First-principles data

- Ca2Pd (P-62m, hexagonal): r2SCAN meta-GGA states at the Fermi level 0.52 per eV per atom
- Ac3O7W (Cmcm, orthorhombic): HSE06 hybrid DFT computed band gap 1.38 eV
- BaFeNd2S5 (I4/mcm, tetragonal): r2SCAN meta-GGA nearest neighbours (Fe–S) 2.26 Å, nearest neighbours (Nd–S) 2.80 Å, nearest neighbours (Ba–S) 3.37 Å
- HoNi2P2 (I4/mmm, tetragonal): r2SCAN meta-GGA states at the Fermi level per eV per atom of its element (Ho 5d) 0.28, states at the Fermi level per eV per atom of its element (Ni 3d) 0.36, states at the Fermi level per eV per atom of its element (P 3p) 0.18
- Cs2CuF4 (I4/mmm, tetragonal): r2SCAN meta-GGA energy above hull 47 meV/atom, cohesive energy 3.75 eV/atom, density 3.94 g/cm³
- Mg4Pt2Sr (P42/mnm, tetragonal): r2SCAN meta-GGA absorption of a small sphere in water (400 to 700 nm) 25 μm²/μm³, absorption of a small sphere in water (700 to 1350 nm) 4.1 μm²/μm³
- Mg2Cr3VS8 (R-3m): r2SCAN meta-GGA volume 19.0 Å³ per atom
- AgO6TaW (R3, rhombohedral): r2SCAN meta-GGA shear modulus 26.6 GPa, Young's modulus 75.2 GPa, Poisson ratio 0.41, density 8.14 g/cm³, hydrostatic bulk modulus 140 GPa, universal anisotropy index 10
- Au2CuSi (Imm2): r2SCAN meta-GGA resistivity times mean free path along worst axis 21.2 ×10⁻¹⁶ Ω m²
- Ni2PRh4Sc2 (I4/mmm, tetragonal): r2SCAN meta-GGA magnetisation 0.043 T, spin polarisation at Fermi level -55 %
- plutonium trichloride (P63/m, hexagonal): r2SCAN meta-GGA electron mass (along c) 6.9 m_e
- LaMgAu4Zn2 (R-3m): r2SCAN meta-GGA quadrupole coupling size (Mg) 1.67 MHz, highest NQR line (Mg) 0.500 MHz, field gradient Vzz (Zn) 3.48 ×10²¹ V/m², field gradient's asymmetry (Zn) 0.00, quadrupole coupling size (Zn) 10.3 MHz, highest NQR line (Zn) 3.08 MHz
- Cu3Pt2Zn8 (C2/m, monoclinic): r2SCAN meta-GGA resistivity times mean free path along worst axis 15.3 ×10⁻¹⁶ Ω m²
- sodium disilicate (P21/c, monoclinic): r2SCAN meta-GGA r2SCAN gap without the coupling 5.21 eV
- Ag2CeLaO2Te2 (P4mm, tetragonal): HSE06 hybrid DFT computed band gap 2.37 eV
- AsCd4Cu7 (Pnnm, orthorhombic): r2SCAN meta-GGA field gradient Vzz (As) -3.43 ×10²¹ V/m², field gradient's asymmetry (As) 0.03, quadrupole coupling size (As) 25.8 MHz, highest NQR line (As) 12.9 MHz